At the PBEsol level, trigonal Ba1 Ca2 Sb2 (space group #164) shows an electron effective mass m* of 0.49 m_0. According to LDA, Rb2K3AuO2Te (space group Pmm2) (remark: doubtful) has an electron effective mass m* of 0.91 m_0. According to LDA, monoclinic Al1 As2 Ga4 Sb3 (space group #8) has an electron effective mass m* of 0.03 m_0. According to PBEsol, monoclinic Br4 Hg1 In2 Pb1 (space group #12) has an electron effective mass m* of 0.30 m_0. At the N12 level, cubic I6 Li1 Tl2 Y1 (space group #225) (remark: doubtful) shows an electron effective mass m* of 0.42 m_0. At the rMGGAC level, rhombohedral Cs1 Li2 Sb1 (space group #166) shows an electron effective mass m* of 0.36 m_0. At the BLYP+D3(BJ)+SOC level, rhombohedral As1 N6 Sb1 (space group #146) (remark: doubtful) shows an electron effective mass m* of 0.61 m_0. At the PBEsol level, rhombohedral Bi1 In1 Lu2 O6 (space group #146) shows an electron effective mass m* of 0.92 m_0. According to PBEsol, tetragonal Ca2 O1 Te1 (space group #129) has an electron effective mass m* of 0.33 m_0. At the LDA level, rhombohedral Hf2 Pt1 Se6 (space group #148) shows an electron effective mass m* of 0.51 m_0. According to r2SCAN+D4, rhombohedral Ag1 Ca2 I6 Li1 (space group #146) has an electron effective mass m* of 0.51 m_0. According to r2SCAN, trigonal Mg1 O6 Sn1 Te1 (space group #149) has an electron effective mass m* of 0.34 m_0. At the PBEsol level, K2LuTlI6 (space group R3) shows an electron effective mass m* of 0.63 m_0. According to r2SCAN+SOC, Be3HgS3Se (space group P3m1) has an electron effective mass m* of 0.35 m_0. According to TASK, orthorhombic Ga3 In1 Sb4 (space group #25) has an electron effective mass m* of 0.03 m_0. According to r2SCAN+SOC, orthorhombic Ga1 In3 P3 Sb1 (space group #25) (remark: doubtful: the gap is so narrow that the bands may be inverted) has an electron effective mass m* of 0.05 m_0. According to r2SCAN, orthorhombic S2 Se2 Sn1 Zr1 (space group #44) has an electron effective mass m* of 0.26 m_0. At the rVV10 level, Li2HfCl6 (space group R-3) (remark: doubtful) shows an electron effective mass m* of 3.07 m_0. At the WC level, hexagonal C1 In2 N2 O2 (space group #194) shows an electron effective mass m* of 0.43 m_0. According to LMBJ, trigonal Cd3 Mg3 Se2 Te4 (space group #156) has an electron effective mass m* of 0.21 m_0. At the r2SCAN+rVV10 level, monoclinic Nb1 O8 Ta1 Y2 (space group #3) shows an electron effective mass m* of 3.64 m_0. At the PBEsol level, trigonal Cs1 Ga1 H1 Sb1 (space group #156) shows an electron effective mass m* of 0.06 m_0. At the r2SCAN level, tetragonal Ca2 Hf2 O7 Sr1 (space group #139) shows an electron effective mass m* of 0.52 m_0. According to LDA, Al4AsSb3 (space group P3m1) has an electron effective mass m* of 0.12 m_0.